crystal & case & method & remark & quadrupole coupling eQVzz/h of ⁵¹V [MHz] & field-gradient asymmetry η \\
\hline
4H-silicon carbide & substitutional phosphorus on the carbon site adjacent to substitutional vanadium on the silicon site, 4H polytype, charge 0, spin 1, on the quasi-cubic site of C and the quasi-cubic site of Si, about C3v symmetry, nucleus: V with 4 C at 1.99 to 2.47 Å and 1 P at 2.28 Å, part of the defect and with the most spin & HSE06 & not checked against measurements & 1.37 & 0.00 \\